Calculated properties

Compound	Space group	Method	Magnetic moment [μ_B/atom]
TaMn2	Fd-3m	PBE	0.49
KTl3CuCl5	Amm2, orthorhombic	r2SCAN+rVV10	0.00